Calculated properties

Within RPBE//r2SCAN+rVV10, the etch step *RhF + *F → RhF2(g) (the Rh is an adatom, and takes F from the terrace) on Rh(111) with 1.0 F per nm² on its terrace (0.99 nm² cell) (remark: not checked against measurements; a higher saddle may lie on the way; its electronic state is in doubt; r2SCAN+rVV10's magnetism here may be an artefact; the open-shell product is less sure) is found to have a max_(i<j) (E_j − E_i) along the reaction path, including desorption of 2.10 eV.

the gas-phase dissociative electron attachment e⁻ + HfCp(NMe2)2 → HfCp(NMe2)⁻ + NMe2 was studied in r2SCAN-D4//ωB97X-D3(BJ) (remark: not checked against measurements), where its thermochemical threshold at 0 K equals 3.52 eV.

Within r2SCAN meta-GGA, F-doped SnO2 (P42/mnm, 3.12% of O sites substituted, 1.7×10²¹ cm⁻³) (periodic dopants in the neutral charge state, lattice vectors of the r2SCAN-relaxed undoped host, spin-orbit effects omitted) (remark: not checked against measurements) is found to have an E_F − E_C (undoped host with the same number of electrons in jellium) of 1.587 eV.

Within r2SCAN with semicore states, an In atom (bonded to 6 O at 2.14 to 2.27 Å) in amorphous In-Ga-Zn oxide (In:Ga:Zn = 5:1:3) (defect-free, quenched sample 4) (remark: such values missed their lab check, which had only other elements; a learned potential made the glass) is found to have a C_Q(¹¹⁵In) of 72 MHz.

Within transition-state theory on rev-vdW-DF2//r2SCAN+rVV10, the reaction [C4H12NSi]* + Ru(dmbd)(CO)3 → [C4H12NSi]Ru(dmbd)(CO)2* + CO (Ru(dmbd)(CO)3 = tricarbonyl(2,3-dimethylbutadiene)ruthenium) at a full inhibitor layer of bis(dimethylamino)dimethylsilane (bound by SiMe2(NMe2)2 + H* → SiC4H12N* + C2H7N; 2.1 per nm²), less one molecule per cell, on amorphous SiO2 with 4.1 OH per nm² (1.45 nm² cell, gas at 10 Pa) (remark: not checked against measurements; a higher saddle may lie on the way; an unconfirmed saddle; one patch of a glass that a learned potential made; the reference layer relaxed to a lower form; the slab has a lower form; with estimated vibrations) is found to have a base-10 logarithm of the per-site net rate in s⁻¹ at 150 °C, assuming no competing reactions of -20.4, a base-10 logarithm of the per-site net rate in s⁻¹ at 250 °C, assuming no competing reactions of -17.2 and a base-10 logarithm of the per-site net rate in s⁻¹ at 350 °C, assuming no competing reactions of -14.9.

Within LAK on r2SCAN geometries, an In atom (neighbours O at 2.03, 2.17, 2.18, 2.18 and 2.20 Å; nearest metal Zn at 2.77 Å; 2.17 Å from the defect) at an O vacancy (charge +1; the missing O was bonded to 1 In, 1 Ga and 1 Zn; nearest metals Zn at 1.7 Å, Ga at 2.0 Å, In at 2.2 Å, Ga at 2.8 Å and Zn at 3.5 Å) in amorphous oxide with a metal composition of In:Ga:Zn = 2:1:1 (remark: not checked against measurements; a learned potential made the glass; it may ionize in a larger cell; the isotropic part lacks core polarization; this form is never the stable one in HSE06) is found to have an isotropic ¹¹⁵In HFCC of 425 MHz, a smallest-magnitude eigenvalue of the In-115 hyperfine matrix of 381 MHz, a principal ¹¹⁵In hyperfine coupling constant of intermediate magnitude of 384 MHz and a ¹¹⁵In hyperfine interaction along the principal axis of strongest coupling of 512 MHz.

Within TASK on r2SCAN geometries, R3m InGaZnO4 with Ge substituted for 6.25% of the In atoms (7.7×10²⁰ cm⁻³) (ordered uncharged dopants in a crystal with separate gallium and zinc layers, r2SCAN-optimized lattice of the undoped material, spin-orbit effects ignored) (remark: the same calculation in HSE06 missed its lab check) is found to have a calculated band gap change of the undoped host at the same electron concentration in a jellium background of -0.023 eV, an optical bandgap increase of the undoped host with as many excess electrons in a homogeneous neutralizing background of 0.906 eV, an electron optical mass in the jellium-doped pure host at equal carrier density of 0.399 m₀ and a bare plasma energy of the jellium-doped host at the same electron density of 1.63 eV.

Within harmonic transition-state theory on RPBE//rev-vdW-DF2, Ru(C2H5)Cl3* → Ru(C2H4)Cl3* + H* on the Al-terminated RuAl(100) surface is found to have a log₁₀ of the forward rate constant k_f (s⁻¹) at 200 °C of -3.0, a log₁₀ of the forward rate constant k_f (s⁻¹) at 300 °C of -0.2 and a log₁₀ of the forward rate constant k_f (s⁻¹) at 400 °C of 1.7.

A Sc_C center in cubic diamond (C) (defect charge +1, carrier-phonon scattering not included) was studied in r2SCAN + T-matrix and Boltzmann transport (remark: this method missed its lab check on dopants that give free carriers; rough, as its electronic state depends on the k-points), where its lattice thermal conductivity (LTC) with 1 × 10^17 defects/cm^3 at T = 300 K equals 2320 W m-1 K-1, its lattice thermal conductivity κ_L (300 K, 1e18 defects/cm³) equals 2140 W m-1 K-1, its lattice thermal conductivity κ_l (300 K, 1e19 defects/cm³) equals 1390 W m-1 K-1 and its lattice thermal conductivity κ_L (300 K, 1e20 defects/cm³) equals 465 W m-1 K-1.

F substituting for one Ti atom at a depth of 1.0 Å in Si-terminated C54 TiSi2(111) (lattice constants ordered a < b < c, fluorine displaced from the site upon relaxation) was studied in rev-vdW-DF2 (remark: this method missed its lab check on pure metals; the clean surface is partly reconstructed), where its energy to replace one titanium atom with fluorine, referred to gaseous HF less half a molecule of H2 and to solid titanium equals 1.32 eV and its energy change on moving the impurity to this site from an equivalent site 4.7 Å below the surface equals -2.99 eV.

Au on W's site in 2H-WSe2 (P63/mmc) (in the growth that favours it most, with chemical potentials relative to the elements of -0.18 eV for Au and -1.83 eV for W) was studied in r2SCAN+rVV10 with HSE06 band edges (remark: not checked against measurements), where its charge-state +1 formation energy (E_F at the VB maximum) equals 3.47 eV, its charge-state 0 formation energy (E_F at the VB maximum) equals 3.77 eV, its charge-state -1 formation energy (E_F at the VB maximum) equals 4.65 eV, its charge-state -2 formation energy (E_F at the VB maximum) equals 5.89 eV, its charge-state -3 formation energy (E_F at the VB maximum) equals 7.62 eV and its defect formation energy E^f for a mid-gap Fermi level equals 3.77 eV.

Within HSE06 hybrid DFT, an O vacancy with added 2 H near the interface of amorphous SiO2 on amorphous InGaZnO4 (model 2) (0.5 Å into the amorphous InGaZnO4 from interface 2) (remark: one site in one model; the defect moves or rebonds away from this site; a lower structure may be missing; a nearby site is lower; a lower state of another sort isn't counted; not checked against measurements) is found to have a binding energy relative to 2 separated H interstitials 5.0 Å deep in amorphous SiO2 (positive for binding), with the Fermi level at the a-InGaZnO4 CBM of 0.84 eV.

InMe3 adsorbed on Si0.5Ge0.5(100), with OH on each dimer's Si and H on its Ge, on alternate sides of the row (adsorbed as the whole molecule, 0.82 per square nanometre) was studied in r2SCAN+rVV10 (remark: one random arrangement of the alloy; at best metastable, as a reacted form is lower in r2SCAN+rVV10), where its surface deformation energy equals 0.09 eV, its E(adsorbate in adsorbed geometry) − E(relaxed free adsorbate) equals 0.06 eV, its interaction energy of the deformed adsorbate and surface equals -1.23 eV and its nonlocal correlation contribution to the adsorption energy (dispersion) equals -0.33 eV.

Within PBE0-D3(BJ)/SMD//B3LYP-D4 with no outer waters, the aqueous equilibrium [VF5(H2O)] + F⁻ ⇌ [VF6]⁻ + H2O (remark: the same calculation in ωB97M-V/SMD missed its lab check; the method's mean absolute error on like measurements is 8.8 log units) is found to have a log K for binding at 25 °C of 24.2.

An inhibitor layer of trimethoxy(propyl)silane (bound by Si(nPr)(OMe)3 → SiC5H13O2* + CH3O*) on amorphous MoO3 with an OH density of 4.1 nm⁻², as a model of native Mo oxide (lateral cell area: 1.46 nm²) was studied in optB88-vdW//r2SCAN+rVV10 (remark: r2SCAN+rVV10 missed its lab check on layers' densities and losses; one patch of a glass that a learned potential made; the reference surface relaxed to a lower form), where its reaction energy per molecule for raising the grafting density from 0 to 0.7 nm⁻² equals -1.27 eV.

polar orthorhombic (Pca21) Hf0.5Zr0.5O2 with Gd on 6.25% of the cation sites and compensating vacancies on 1.56% of the O sites ((001) film at -3% biaxial strain, one quasi-random Hf15Zr15Gd2O63 cell, lowest unconstrained path found for polarization reversal in 32 formula units) was studied in DFT (PBEsol) (remark: not checked against measurements; the path passes a structure below both polar states), where its switching barrier E_b equals 23.4 meV per formula unit.